According to r2SCAN+rVV10, a freestanding ZrO₂ membrane with (001) faces and 6 cation layers, derived from the polar oIII polymorph (Pca2_1) (polar axis c, with 2 × (O added as a peroxide) on each face per 27 Å² cell, faces named by its polarization as cut) (remark: not checked against measurements; the film left that phase as it relaxed, and what it became depends on the search; rough) has a singlet-to-triplet excitation energy of 3.1 eV. At the r2SCAN+rVV10 level, a free-standing (0001) film of 10 cation layers cut from wurtzite (P63mc) ZnO (bare) (remark: not checked against measurements; unsure, as the film's gap is nearly or fully closed in r2SCAN+rVV10; rough) shows a singlet-to-triplet excitation energy of 2.2 eV. At the r2SCAN+rVV10 level, a freestanding HfO₂ membrane with (011) faces and 8 cation layers, derived from the polar oIII polymorph (Pca2_1) (c as polar axis, both surfaces N-substituted, each with 1 × 2 N replacing 1 × 3 O per 37 Å²) (remark: not checked against measurements; rough) shows a singlet-to-triplet excitation energy of 3.9 eV.